Simulation summary

We ran r2SCAN on rhombohedral CdB (cadmium boride) in R-3m, no. 166 and found that its density of states within about 0.2 eV of the Fermi level is 0.272 states/eV per atom, its mean Fermi velocity is 9.275 10⁵ m/s, its Drude plasma energy (mean over directions) is 8.123 eV, its Drude plasma energy (in the basal plane) is 8.270 eV, its Drude plasma energy (along c) is 7.819 eV and its resistivity times mean free path, ρλ (mean over directions) is 9.200 10⁻¹⁶ Ω m². When cubic Nb3Rh intermetallic in Fm-3m, no. 225 is calculated with HISS, the density of states within about 0.2 eV of the Fermi level is 0.439 states/eV per atom and the mean Fermi velocity is 4.127 10⁵ m/s. When LaAg3Zn2 in P6/mmm is calculated with r2SCAN, the density of states within about 0.2 eV of the Fermi level is 0.530 states/eV per atom, the Drude plasma energy (mean over directions) is 4.714 eV, the Drude plasma energy (in the basal plane) is 3.682 eV, the Drude plasma energy (along c) is 6.288 eV, the resistivity times mean free path, ρλ (mean over directions) is 13.36 10⁻¹⁶ Ω m² and the resistivity times mean free path, ρλ (in the basal plane) is 18.81 10⁻¹⁶ Ω m². We ran HSE06 on tetragonal HfZr4Zn3 intermetallic in P4/mmm, no. 123 and found that its density of states within about 0.2 eV of the Fermi level is 0.518 states/eV per atom. We ran optB88-vdW on rhombohedral BaAgIn2 intermetallic in R3m, no. 160 and found that its density of states within about 0.2 eV of the Fermi level is 0.519 states/eV per atom and its mean Fermi velocity is 5.574 10⁵ m/s. When Ru2Ga2Ge in P-3m1 is calculated with r2SCAN+D3(BJ)-ATM, the density of states within about 0.2 eV of the Fermi level is 0.467 states/eV per atom. We ran r2SCAN on hexagonal Ti3Ir2NiSi3 (titanium iridium nickel silicide) in P-62m, no. 189 and found that its density of states within about 0.2 eV of the Fermi level is 0.859 states/eV per atom. We ran HSE06 on trigonal Al2AsBi3Ga2 in P3m1, no. 156 (using the Ga2Al2AsSb3 cell parameters) and found that its density of states within about 0.2 eV of the Fermi level is 0.031 states/eV per atom. We ran HSE06 on hexagonal W in P6/mmm, no. 191 and found that its density of states within about 0.2 eV of the Fermi level is 1.168 states/eV per atom and its mean Fermi velocity is 3.232 10⁵ m/s. We ran HSE06 on cubic MgIr2Ga intermetallic in Fm-3m, no. 225 and found that its density of states within about 0.2 eV of the Fermi level is 0.197 states/eV per atom and its mean Fermi velocity is 12.48 10⁵ m/s. When trigonal C5HfSi2W2 in P3m1, no. 156 (using the W2TiSi2C5 cell parameters) is calculated with HSE06, the density of states within about 0.2 eV of the Fermi level is 0.400 states/eV per atom. When hexagonal MnAu5 intermetallic in P-62m, no. 189 (at 9 GPa) is calculated with r2SCAN, the density of states within about 0.2 eV of the Fermi level is 0.338 states/eV per atom, the spin polarisation near the Fermi level is -22.30 % and the largest spin moment on one atom is 4.343 μB. We ran r2SCAN-L on tetragonal Au2Cu2SnSb (gold copper tin antimonide) in I4mm, no. 107 (ε_biax = +2% in the (001) plane) and found that its density of states within about 0.2 eV of the Fermi level is 0.291 states/eV per atom. When tetragonal NiPdIn4 intermetallic in P4/mmm, no. 123 is calculated with HSE06, the density of states within about 0.2 eV of the Fermi level is 0.356 states/eV per atom. We ran PBEsol on Al4N3P in P3m1 and found that its density of states within about 0.2 eV of the Fermi level is 0.069 states/eV per atom, its shear modulus (Hill average) is 71.84 GPa, its Young's modulus (Hill average) is 186.0 GPa, its elastic constant C11 is 248.9 GPa, its elastic constant C12 is 97.63 GPa and its elastic constant C13 is 97.36 GPa. When tetragonal CMo2Si2Sr in P4/mmm, no. 123 (applied [100]–[001] shear of +2.4%) is calculated with vdW-DF3-opt1, the density of states within about 0.2 eV of the Fermi level is 0.483 states/eV per atom.